Computed values

We ran r2SCAN's bands fitted to HSE06's (with spin-orbit coupling) on ordered In0.75Ga0.25N (Cm) and found that its band gap used in the calculation (HSE06 with spin-orbit coupling) is 1.02 eV. We ran r2SCAN's bands fitted to HSE06's (with spin-orbit coupling) on Lu2BaO4 (Pnma) and found that its band gap used in the calculation (HSE06 with spin-orbit coupling) is 4.67 eV. We ran r2SCAN's bands fitted to HSE06's (with spin-orbit coupling) on Ba2AgInO4 (P4/mbm) (temperature: 600, bands: hse06, carriers: holes, doping: 19) and found that its band gap used in the calculation (HSE06 with spin-orbit coupling) is 2.56 eV. We ran r2SCAN's bands fitted to HSE06's (with spin-orbit coupling) on GaInCu2Te4 (I-4) and found that its band gap used in the calculation (HSE06 with spin-orbit coupling) is 0.99 eV.